CaZnF<sub>4</sub>(001)/manganese selenide (100) by r2SCAN+rVV10 -> ideal work of separation (W<sub>sep</sub>) 0.982 J m-2, closest atomic contact across the interface 2.10 Å, dipole potential step across the interface -0.0101 eV
Li<sub>4</sub>Hg<sub>3</sub>Sb in I4/mmm, No. 139 by r2SCAN+rVV10 -> modulus of rigidity (G) 20 GPa, Young's modulus 50 GPa
Fm-3m CoSi2(110) on Pnma GeSe(001) by r2SCAN+rVV10 (remark: this method failed a lab check: work of separation) -> ideal work of separation (W<sub>sep</sub>) 0.969 J m-2
LiTa<sub>3</sub>O<sub>8</sub>(110)/copper gallium sulfide (110) by r2SCAN+rVV10 -> ideal work of separation (W<sub>sep</sub>) 0.570 J m-2, closest atomic contact across the interface 1.94 Å, dipole potential step across the interface -1.75 eV
Pd3Au on amorphous ZrO2 by r2SCAN with HSE06 band edges (remark: a learned potential made the glass; doubtful) -> barrier height Φ<sub>Bp</sub> 2.93 eV
Zr<sub>2</sub>N<sub>2</sub>S(0001)/zinc oxide (0001)B, lattice match 3 by r2SCAN+rVV10 -> ideal work of separation (W<sub>sep</sub>) 2.17 J m-2, closest atomic contact across the interface 2.04 Å, dipole potential step across the interface -0.199 eV
gold(100)/barium orthostannate (001) by r2SCAN+rVV10 -> closest atomic contact across the interface 2.65 Å, dipole potential step across the interface 2.35 eV
junction between gallium arsenide and In<sub>0.1875</sub>Al<sub>0.3125</sub>Ga<sub>0.5</sub>As, pseudomorphic on GaAs(110) by HSE06+SOC -> ΔE<sub>c</sub> (In<sub>0.1875</sub>Al<sub>0.3125</sub>Ga<sub>0.5</sub>As relative to GaAs) 0.187 eV, ΔE<sub>v</sub> (GaAs relative to In<sub>0.1875</sub>Al<sub>0.3125</sub>Ga<sub>0.5</sub>As) 0.0736 eV, theoretical E<sub>g</sub>(GaAs) 1.30 eV, theoretical E<sub>g</sub>(In<sub>0.1875</sub>Al<sub>0.3125</sub>Ga<sub>0.5</sub>As) 1.56 eV